Simulation summary

NbW₃Se₆Te₂ in Pm, #6, neutral Te-on-Se antisite defect (site 3 of 6), 24-atom cell
functional: HSE06
remark: doubtful: the cells may differ in a second way, such as a distortion that only some of them made, so their differences needn't come from the stated change
density of states N(E) averaged over approximately E_F ± 0.4 eV: 0.164 states/eV per atom

Sr₆RhGa₂ in P31m, #157, neutral Sr vacancy defect (11-fold site), 27-atom cell
functional: BEEF-vdW
density of states N(E) averaged over approximately E_F ± 0.4 eV: 0.736 states/eV per atom

Ti₃Ru in Cmcm, #63
functional: r2SCAN
density of states N(E) averaged over approximately E_F ± 0.4 eV: 0.937 states/eV per atom

MgLa2MoO6 in C2/m
functional: HSE06
density of states N(E) averaged over approximately E_F ± 0.4 eV: 0.002 states/eV per atom
highest spin magnetic moment among all atomic sites: 1.196 Bohr magnetons

TaPtTe₅ in P2₁/m, #11, neutral Ta vacancy defect, 28-atom cell
functional: r2SCAN+D3(BJ)
density of states N(E) averaged over approximately E_F ± 0.4 eV: 0.335 states/eV per atom

Y₄C₅ in Pbam, #55, substitutional P on the C site (site 1 of 3), 1 in 20
functional: HSE06
remark: doubtful: the cells may differ in a second way, such as a distortion that only some of them made, so their differences needn't come from the stated change
density of states N(E) averaged over approximately E_F ± 0.4 eV: 0.254 states/eV per atom

NiSi in Pmmn, #59
functional: OFR2
density of states N(E) averaged over approximately E_F ± 0.4 eV: 0.277 states/eV per atom

Mo₂ReS₅Te in Cm, #8, substitutional Sb on the Te site, 1 in 4
functional: r2SCAN+SOC
density of states N(E) averaged over approximately E_F ± 0.4 eV: 0.262 states/eV per atom

TiPt8 in I4/mmm
functional: PBEsol
density of states N(E) averaged over approximately E_F ± 0.4 eV: 0.823 states/eV per atom

Hf₄RhCu in P4/mmm, #123, neutral Cu vacancy defect, 24-atom cell
functional: mBEEF
density of states N(E) averaged over approximately E_F ± 0.4 eV: 0.732 states/eV per atom

MnIrPt₂ in P4/mmm, #123
functional: r2SCAN
density of states N(E) averaged over approximately E_F ± 0.4 eV: 0.769 states/eV per atom
highest spin magnetic moment among all atomic sites: 3.979 Bohr magnetons

SnSi₆C₄Ge₃ in P1, #1, substitutional B on the Si site (site 1 of 6), 1 in 18
functional: HSE06
density of states N(E) averaged over approximately E_F ± 0.4 eV: 0.092 states/eV per atom